Calculated properties

formula & case & theory & remark & Hill bulk modulus [GPa] & Hill shear modulus [GPa] \\
\hline
P21/c-phase HfO2 with 6.25% of the cation sites taken by Y and 3.12% of the anion sites taken by H & stress-free, Hf30Y2O62H2 SQS supercell, one configuration & r2SCAN+rVV10 & not checked against measurements & 198 & 99 \\
polar orthorhombic Hf0.5Zr0.5O2 (space group Pca2_1) with 6.25% of the cations replaced by Sc and 3.12% of the anions replaced by Cl & stress-free, Hf15Zr15Sc2O62Cl2 SQS supercell, one configuration & r2SCAN+rVV10 & not checked against measurements & 204 & 107 \\
Pca2₁ ZrO2 with Ge on 3.12% and Sn on 3.12% of the cation sites & stress-free, Zr30GeSnO64 SQS supercell, one configuration & LDA & not checked against measurements & 210 & 104 \\